First-principles data

Crystal & Space group & Theory & Elastic shear modulus [GPa] & Young's modulus [GPa] \\
\hline
rhombohedral KLa₄In₂N₃ & R3̄m & PBEsol & 24 & 62 \\
LiMgN & Pnma & r2SCAN & 87 & 203 \\
2H-CuCoO₂ & - & r2SCAN & 78 & 207 \\
hexagonal PbZr₃O₂ & P6₃/mmc & r2SCAN & 34 & 94 \\
rhombohedral Ca₆Mg₂Sb₂Te₅ & R3̄m & r2SCAN+rVV10 & 28 & 69 \\
hexagonal MgWN₂ & P6₃/mmc & r2SCAN+rVV10 & 219 & 522 \\
tetragonal Ta₈Ni₃₃Te₈ & P4mm & r2SCAN & 51 & 130 \\
cubic Co₂MnAl & Fm3̄m & r2SCAN & 118 & 295 \\